DFT-r2SCAN run on TaNi14Si [P4/mmm] finished: plasma frequency ωp = 2.86 eV, Fermi-surface rms average of vF = 2.03 ×10⁵ m/s, figure of merit ρ0λ = 15.6 ×10⁻¹⁶ Ω m², minimum unscreened plasma frequency = 2.54 eV, largest intraband plasma frequency = 3.01 eV, ρλ product along the best axis = 14.4 ×10⁻¹⁶ Ω m²
r²SCAN+SOC run on Sc2MoPt9 [P4/mmm] finished: MAE density = 0.27 MJ/m³, magnetocrystalline anisotropy (MCA) = 0.31 meV per magnetic atom
DFT-r2SCAN run on CrS₃Y [Pnma] finished: Weiss temperature θW = -100 K, highest magnon speed = 14 km/s
DFT-r2SCAN run on O₄V₂Zn [I4₁/a] finished: magnon bandwidth = 84 meV
DFT-r2SCAN run on IrPt₅Rh₄ [P-1] finished: electric field gradient Vzz at Ir = 2.29 ×10²¹ V/m², asymmetry parameter of the electric field gradient at Ir = 0.57, Ir quadrupolar coupling constant CQ (absolute value) = 45.3 MHz, frequency of the uppermost Ir NQR line = 23.8 MHz
r²SCAN+SOC run on V(C₄O₄)(OH)·3H₂O [P-1] finished: MAE density = 0.0054 MJ/m³, magnetocrystalline anisotropy (MCA) = 0.0063 meV per magnetic atom
DFT-r2SCAN run on Ir2ZnIn [P4/mmm], 193Ir Mössbauer spectrum finished: ΔEQ(Ir) = 0.07 mm/s, electric field gradient Vzz at Ir = 0.43 ×10²¹ V/m², asymmetry parameter of the electric field gradient at Ir = 0.00
r²SCAN+SOC run on Al₃Co₂Zn [P4/mmm] finished: MAE density = -0.029 MJ/m³, magnetocrystalline anisotropy (MCA) = -0.0068 meV per magnetic atom